Calculated properties

Within r²SCAN shifted to the HSE06 gap, orthorhombic TlH2PO3 (No. 33) is found to have an onset of direct absorption at 1 per μm of 5.43 eV, a calculated onset above band gap of 0.58 eV, an onset of direct absorption at 10 per μm of 5.64 eV, a direct absorption at 589 nm of 0.00 per μm and an efficiency of an ideal solar cell 0.5 μm thick by direct absorption of 0.0 %. triclinic K2In2B2P4O16(OH)2 (No. 2) was studied in r2SCAN, where its hole mass (at 4° from a) equals 4.8 m_e and its hole mass (at 9° from [01−1]) equals 10 m_e.